Simulation summary

Crystal, Space group, Functional, CIELAB lightness L*, a* value, Colour coordinate b*, C*
rhombohedral Co4Hf3Mg, R-3m, DFT-r2SCAN, 74, 1, -2, 2
Ni4GaGe3, Pmc21, DFT-r2SCAN, 77, -1, 7, 7
Nb6VSn, Cmmm, DFT-r2SCAN, 81, 1, 4, 4
orthorhombic Sn6InLa3, Cmmm, DFT-r2SCAN, 81, 2, 1, 2
hexagonal AuCuCa2As2, P-6m2, DFT-r2SCAN, 75, -1, 2, 2
orthorhombic VPdSe5, Cmcm, r²SCAN+rVV10, 74, 2, 2, 3
monoclinic Zn3RuSr, C2/m, DFT-r2SCAN, 76, 0.00, 1, 1
BaNi3P3, Pm-3n, DFT-r2SCAN, 85, 2, 9, 9
tetragonal SnSc2Y, P4/mmm, DFT-r2SCAN, 73, -3, 4, 5
trigonal InBi2Ba3O9, P-3m1, DFT-r2SCAN, 40, -4, -4, 5
LaInGaSn, Pmmm, DFT-r2SCAN, 88, 0.00, 5, 5
tetragonal Ga8CoDy2, P4/mmm, DFT-r2SCAN, 83, 1, 1, 2